First-principles data

Calculations on YMnInTe3 (space group Cmcm, no. 63) with r2SCAN+rVV10 yield a mh* along a of 0.39 m₀, an effective mass of holes in the b direction of 0.72 m₀ and a m*h,∥c of 1.1 m₀.